aqueous [CeF4(OH)(H2O)2]⁻, pentagonal bipyramidal, singlet by B3LYP-D4/C-PCM with 12 explicit outer waters => mean bond length from Ce to F 2.202 Å, mean bond length from Ce to hydroxide 2.177 Å, mean bond length from Ce to water 2.583 Å, number of hydrogen bonds donated to the outer waters 4, number of hydrogen bonds accepted from the outer waters 8